Calculated properties

Calculations on CdSe [Fm-3m] with PBEsol yield a formation enthalpy of -0.46 eV/atom. In experiments on CdSe (hexagonal, P63mc), the formation enthalpy is -136 kJ/mol, or -0.705 eV/atom.

With PBEsol, we obtain for the strontium arsenide SrAs [P-62m, #189] an elastic constant C44 of 29.89 GPa, a Poisson's ratio (Voigt–Reuss–Hill average) of 0.256, a longitudinal wave velocity of the polycrystalline aggregate of 4.151 km/s, a speed of sound (shear waves, polycrystal) of 2.378 km/s and a Debye temperature derived from elastic moduli of 253.3 K.

With PBEsol+D3(BJ), we obtain for brucite (H2MgO2) a conduction-band effective mass of 0.49 m_e.

Calculations on Li2CN2 [I4/mmm] (+3% biaxial strain in the (001) plane, other dimensions held) with r2SCAN yield a computed smallest direct gap of 3.981 eV.

With HSE06@PBE, we obtain for wurtzite CdS [P63mc] (at 2 GPa) a computed smallest direct gap of 2.191 eV. Experiment gives CdS (wurtzite, P63mc) at ambient pressure a band gap of 2.42 eV (at Γ).

Calculations on ScInN2 [P-4m2] with PBE yield a conduction-band effective mass of 0.26 m_e.

Calculations on ordered Ga0.5Al0.5Sb [P-4m2, #115] with BLYP (remark: doubtful) yield a conduction-band effective mass of 0.04 m_e.

With PBEsol, we obtain for Au2Na [Fd-3m] an electronic DOS in a window of about ±0.2 eV centered on the Fermi energy of 0.228 states/eV per atom, an isotropic shear modulus μ (Hill approximation) of 32.32 GPa, an aggregate Young's modulus Y (VRH) of 86.37 GPa, an elastic constant C11 of 118.4 GPa, an elastic constant C12 of 72.47 GPa and an elastic constant C44 of 40.64 GPa.